monoclinic Pb<sub>8</sub>S<sub>5</sub>Se<sub>3</sub> [Cm], Sb-on-Se substitution (site 3 of 3), dopant: Sb, 16.7% / PBE0 (remark: doubtful) / total magnetic moment per cell: 0.000 Bohr magnetons / largest on-site spin moment: 0.000 Bohr magnetons
trigonal CdZn<sub>5</sub>SSe<sub>5</sub> [P3m1], In-on-Zn substitution (site 1 of 5), site fraction 1/15 / DD-r²SCANH (remark: doubtful) / total magnetic moment per cell: 0.500 Bohr magnetons / largest on-site spin moment: 0.150 Bohr magnetons
orthorhombic SrTiO<sub>3</sub> [Imma], N-on-O substitution (5-fold site), dopant: N, 16.7% / PBEsol / total magnetic moment per cell: 0.993 Bohr magnetons / largest on-site spin moment: 0.583 Bohr magnetons
monoclinic SrLa<sub>2</sub>SnO<sub>6</sub> [P2<sub>1</sub>/c], Nb-on-Sn substitution, site fraction 1/4 / r²SCAN+rVV10 / total magnetic moment per cell: 1 Bohr magnetons / largest on-site spin moment: 0.484 Bohr magnetons
GaSF, neutral Ga vacancy defect in a sheet, 48-atom host supercell / r2SCAN / total magnetic moment per cell: 3 Bohr magnetons / largest on-site spin moment: 0.583 Bohr magnetons
rhombohedral RuAgBi<sub>2</sub>O<sub>6</sub> [R3], neutral Bi vacancy defect (site 2 of 2), 30-atom host supercell / r²SCAN+D3(BJ) / total magnetic moment per cell: 6 Bohr magnetons / largest on-site spin moment: 1.435 Bohr magnetons
YSc2InN4 [Cmmm], Cd substituting for In, 1 in 6 / PBEsol / total magnetic moment per cell: 1 Bohr magnetons / largest on-site spin moment: 0.128 Bohr magnetons
cubic Rb<sub>2</sub>MgCdF<sub>6</sub> [Fm-3m], neutral native F interstitial, 30-atom host supercell / r2SCAN / total magnetic moment per cell: 1 Bohr magnetons / largest on-site spin moment: 0.477 Bohr magnetons
monoclinic CsRbK<sub>2</sub>Cl<sub>4</sub> [P2/m], neutral Cs vacancy defect, 32-atom host supercell / DD-RSH-CAM / total magnetic moment per cell: 1 Bohr magnetons / largest on-site spin moment: 0.243 Bohr magnetons
trigonal HfSn<sub>2</sub>PtS<sub>8</sub> [P3m1], Br-on-S substitution (site 6 of 8), site fraction 1/24 / rVV10 (remark: doubtful: the moment doesn't fit the electron count, so bands are partly filled on this k-mesh) / total magnetic moment per cell: 0.579 Bohr magnetons / largest on-site spin moment: 0.060 Bohr magnetons
monoclinic ICl [Cm], S-on-Cl substitution (2-fold site), site fraction 1/16 / vdW-DF-cx / total magnetic moment per cell: 1 Bohr magnetons / largest on-site spin moment: 0.482 Bohr magnetons
trigonal SrBi<sub>2</sub>O<sub>6</sub> [P-31m], Ru-on-Bi substitution, dopant: Ru, 12.5% / PBEsol / total magnetic moment per cell: 3 Bohr magnetons / largest on-site spin moment: 1.409 Bohr magnetons
cubic Y<sub>2</sub>O<sub>3</sub>, Nb-on-Y substitution (site 1 of 2), site fraction 1/16 / TASK / total magnetic moment per cell: 2.002 Bohr magnetons / largest on-site spin moment: 1.549 Bohr magnetons
trigonal Sc<sub>2</sub>H<sub>2</sub>ClBr<sub>3</sub> [P3m1], neutral H vacancy defect (site 2 of 2), 32-atom host supercell / r2SCAN / total magnetic moment per cell: 1 Bohr magnetons / largest on-site spin moment: 0.150 Bohr magnetons
Cd2OS [I-42d], P substituting for S, 25% P / WC / total magnetic moment per cell: 0.910 Bohr magnetons / largest on-site spin moment: 0.433 Bohr magnetons
titanite-type CaAlTaO<sub>5</sub>, Ge-on-Al substitution, site fraction 1/4 / SCAN+rVV10 / total magnetic moment per cell: 0.999 Bohr magnetons / largest on-site spin moment: 0.200 Bohr magnetons
MgNiO2 [Pmmm], Fe substituting for Ni, 1 in 8 / SOGGA11 (remark: doubtful: the moment doesn't fit the electron count, so bands are partly filled on this k-mesh) / total magnetic moment per cell: 2.216 Bohr magnetons / largest on-site spin moment: 3.377 Bohr magnetons
tetragonal ZrMoO<sub>4</sub> [I4<sub>1</sub>/amd], vanadium-on-Zr substitution, site fraction 1/4 / PBEsol / total magnetic moment per cell: 9 Bohr magnetons / largest on-site spin moment: 1.528 Bohr magnetons
LiNbO3-type ZnSnO<sub>3</sub> [R3c], Ir-on-Sn substitution, site fraction 1/8 / LDA / total magnetic moment per cell: 0.999 Bohr magnetons / largest on-site spin moment: 0.601 Bohr magnetons
monoclinic Cs<sub>6</sub>Fe<sub>2</sub>O<sub>5</sub> [Cm], Al-on-Fe substitution (site 1 of 2), site fraction 1/4 / LDA / total magnetic moment per cell: 3.003 Bohr magnetons / largest on-site spin moment: 3.199 Bohr magnetons
tetragonal MnBi<sub>2</sub>S<sub>4</sub> [I4<sub>1</sub>/amd], Cr-on-Mn substitution, site fraction 1/4 / PBEsol / total magnetic moment per cell: 1 Bohr magnetons / largest on-site spin moment: 3.936 Bohr magnetons
β-MgMoO<sub>4</sub> [C2/m], Cr-on-Mg substitution (site 1 of 2), site fraction 1/4 / r²SCAN+rVV10 / total magnetic moment per cell: 4 Bohr magnetons / largest on-site spin moment: 3.056 Bohr magnetons
cubic Ir<sub>7</sub>Ni [Fm-3m], Pt-on-Ni substitution, site fraction 1/4 / r2SCAN (remark: doubtful) / total magnetic moment per cell: 8.688 Bohr magnetons / largest on-site spin moment: 1.112 Bohr magnetons
halite (NaCl), neutral native Cl interstitial, 32-atom host supercell / LDA / total magnetic moment per cell: 1 Bohr magnetons / largest on-site spin moment: 0.449 Bohr magnetons
ScAl5N6 [P3m1], neutral Al vacancy (site 3 of 5), 48-atom cell / PBEsol / total magnetic moment per cell: 1 Bohr magnetons / largest on-site spin moment: 0.481 Bohr magnetons
monoclinic LaNi<sub>2</sub>O<sub>4</sub> [C2/c], Sr-on-La substitution, site fraction 1/4 / r²SCAN+rVV10 / total magnetic moment per cell: 5 Bohr magnetons / largest on-site spin moment: 0.710 Bohr magnetons
TlInBr3 [R3], Cd substituting for In (site 2 of 2), 1 in 6 / r2SCAN (remark: doubtful: the moment doesn't fit the electron count, so bands are partly filled on this k-mesh) / total magnetic moment per cell: 0.556 Bohr magnetons / largest on-site spin moment: 0.156 Bohr magnetons
Lu2C3N6 [R-3c], Cd substituting for Lu, 1 in 8 / PBEsol (remark: doubtful: the moment doesn't fit the electron count, so bands are partly filled on this k-mesh) / total magnetic moment per cell: 0.751 Bohr magnetons / largest on-site spin moment: 0.029 Bohr magnetons
hexagonal LaCuO<sub>2</sub> [P6<sub>3</sub>/mmc], Ni-on-Cu substitution, site fraction 1/8 / PBEsol / total magnetic moment per cell: 1 Bohr magnetons / largest on-site spin moment: 0.832 Bohr magnetons
orthorhombic Mg<sub>2</sub>BiPO<sub>6</sub> [Cmcm], Ge-on-Bi substitution, site fraction 1/4 / r²SCAN+D3(BJ) / total magnetic moment per cell: 1 Bohr magnetons / largest on-site spin moment: 0.196 Bohr magnetons
monoclinic Zr<sub>2</sub>Ti<sub>3</sub>CrN<sub>6</sub> [C2/m], neutral Ti vacancy defect (site 1 of 2), 24-atom host supercell / HSE06 / total magnetic moment per cell: 4.764 Bohr magnetons / largest on-site spin moment: 2.642 Bohr magnetons
aluminate sodalite Sr<sub>4</sub>Al<sub>6</sub>O<sub>12</sub>S, Sn-on-Al substitution, site fraction 1/12 / LDA (remark: doubtful: the moment doesn't fit the electron count, so bands are partly filled on this k-mesh) / total magnetic moment per cell: 0.749 Bohr magnetons / largest on-site spin moment: 0.159 Bohr magnetons